According to r2SCAN, a manganese atom occupying a chromium lattice site (next to 8 Au and 4 Cr) in Au5Cr3 in Cmmm, No. 65 (substituted fraction x = 1/12) (remark: not the ground state) has a near-Fermi-level density of states (DOS, window half-width ≈ 0.4 eV) of 0.517 states/eV per atom, a spin polarisation near the Fermi level of 34.20 %, a total magnetic moment per cell of 51.71 μ_B and a maximum local spin moment of 4.325 μ_B.

According to AM05, neutral oxygen in an interstitial position in CuPdCa2P2 in P-6m2, No. 187 (supercell of 24 atoms) has a near-Fermi-level density of states (DOS, window half-width ≈ 0.4 eV) of 0.230 states/eV per atom.